Computed values

Q: What does HSE06 give for Li at the Ga position in alpha-gallium nitride (charge +1, spin 3/2, about Cs symmetry, nucleus: Ga with 4 N at 1.92 to 1.95 Å, 1.95 Å from the atom with the most spin, mean of 4 alike) (remark: a lower, rearranged state exists; the ground state is unsure; the isotropic part lacks core polarization)?
A: The principal value of A(⁶⁹Ga) closest to zero is -34.4 MHz, the ⁶⁹Ga A-tensor eigenvalue of intermediate magnitude is -36.3 MHz and the principal value of A(⁶⁹Ga) with the greatest magnitude is -36.8 MHz.

Task: estimate the HSE06 result for Cl at the As position in zincblende gallium arsenide (charge +1, spin 1/2, about C3v symmetry, nucleus: Ga with 3 As at 2.45 to 2.46 Å, with the most spin) (remark: this charge is never the stable one; the isotropic part lacks core polarization).
Answer: principal value of A(⁶⁹Ga) closest to zero 2179 MHz, ⁶⁹Ga A-tensor eigenvalue of intermediate magnitude 2179 MHz and principal value of A(⁶⁹Ga) with the greatest magnitude 2415 MHz

Task: estimate the HSE06 result for N on O's site next to N on O's site in beta-Ga2O3 (space group C2/m) (charge -1, spin 1/2, on the O site with 3 Ga at a mean 1.87 Å and the O site with 3 Ga at a mean 1.87 Å, about C2h symmetry, nucleus: Ga with 1 N at 1.85 Å and 3 O at 1.85 to 1.88 Å, 1.85 Å from the atom with the most spin, mean of 4 alike) (remark: this charge is never the stable one; the isotropic part lacks core polarization).
Answer: principal value of A(⁶⁹Ga) closest to zero -79.5 MHz, ⁶⁹Ga A-tensor eigenvalue of intermediate magnitude -85.9 MHz and principal value of A(⁶⁹Ga) with the greatest magnitude -87.1 MHz

Q: What does HSE06 give for Ga on Si's site next to P on Si's site in alpha-quartz SiO2 (space group P3221) (charge -1, spin 1/2, about C1 symmetry, nucleus: Ga with 4 O at 1.79 to 1.83 Å, part of the defect, 3.14 Å from the atom with the most spin) (remark: this charge is never the stable one; the isotropic part lacks core polarization)?
A: The principal value of A(⁶⁹Ga) closest to zero is -3.88 MHz, the ⁶⁹Ga A-tensor eigenvalue of intermediate magnitude is -4.42 MHz and the principal value of A(⁶⁹Ga) with the greatest magnitude is -4.92 MHz.

Q: What does HSE06 give for a gallium–phosphorus divacancy (V_Ga–V_P) in zincblende gallium phosphide (space group F-43m) (charge -1, spin 1/2, about Cs symmetry, nucleus: Ga with 4 P at 2.36 to 2.39 Å, 6.78 Å from the atom with the most spin) (remark: this charge is never the stable one; the isotropic part lacks core polarization)?
A: The principal value of A(⁶⁹Ga) closest to zero is 17.4 MHz, the ⁶⁹Ga A-tensor eigenvalue of intermediate magnitude is 17.9 MHz and the principal value of A(⁶⁹Ga) with the greatest magnitude is 22.9 MHz.

Q: What does HSE06 give for Au on Ga's site in InGaZnO4 (space group P2/m) (Ga and Zn ordered in rows, charge +1, spin 1/2, about Cs symmetry, nucleus: Ga with 5 O at 1.89 to 2.10 Å, 2.1 Å from the atom with the most spin) (remark: the isotropic part lacks core polarization)?
A: The principal value of A(⁶⁹Ga) closest to zero is -42.2 MHz, the ⁶⁹Ga A-tensor eigenvalue of intermediate magnitude is -42.6 MHz and the principal value of A(⁶⁹Ga) with the greatest magnitude is -43.5 MHz.